Computed values

Q: What does r2SCAN give for N_i in InP (neutral, 1 unpaired electron) (remark: rough, as an atom is too loosely held to be harmonic)?
A: The stretching force constant between N and P (the nearest P) is 30.2 eV/Å² and the stretching force constant between N and In (the 2 nearest In) is 7.5 eV/Å².